Computed values

Ca4Zr3PbO12 (space group Im-3m); MACE-MPA-0 (machine-learned potential); formation energy from the elements: -2.82 eV/atom
BaCu2GeS3Se (space group P1); rVV10 (remark: doubtful: it includes the strain energy of another functional's geometry); formation energy from the elements: -0.82 eV/atom
Hf2Si3C5 (space group #44); PET-OMat-S (machine-learned potential); formation energy from the elements: -0.15 eV/atom
ordered In0.6Al0.4As0.6Sb0.4 (space group #160); HSE; formation energy from the elements: -0.33 eV/atom
ilmenite-type sodium metaniobate (space group #148); r²SCAN; formation energy from the elements: -2.74 eV/atom; vs experiment: NaNbO3 (Pbcm): formation enthalpy -1315.9 kJ/mol (298 K)
VMoC (space group P31m); GGA-PBEsol; formation energy from the elements: -0.40 eV/atom
potassium peroxodicarbonate (space group #167); GGA-PBEsol; formation energy from the elements: -1.42 eV/atom
ZnAlNO (space group Pmc21); GGA-PBEsol; formation energy from the elements: -1.53 eV/atom
ordered Sn0.75Si0.25O2 (space group #71); r2SCAN+rVV10 (remark: doubtful: it includes the strain energy of another functional's geometry); formation energy from the elements: -2.14 eV/atom
Ca3MgRh4N4 (space group #139); r2SCAN+D3(BJ)-ATM; formation energy from the elements: -0.62 eV/atom
LaY2In3 (space group P4/mmm); PET-OMat-S (machine-learned potential); formation energy from the elements: -0.52 eV/atom
TiVGaAl (space group #47); r²SCAN; formation energy from the elements: -0.39 eV/atom
TaNbGe (space group #107); r2SCAN+SOC; formation energy from the elements: -0.25 eV/atom
MgTi2Pt2 (space group #71); AM05; formation energy from the elements: -0.62 eV/atom
Ta2PtGa3 (space group #166); PET-OMat-S (machine-learned potential); formation energy from the elements: -0.31 eV/atom
Li2CdPbO4 (space group #121); SevenNet-0 (machine-learned potential) (remark: doubtful: it relaxed to a cell whose proportions differ from the given one's by over 8%); formation energy from the elements: -1.35 eV/atom